Calculated properties

## AlCu$_6$Sn (space group Pmm2)
GGA-PBE results
remark: doubtful
alloy formation enthalpy from the Pmmn parent compounds Cu$_3$Sn and Cu$_3$Al: 13.91 meV/atom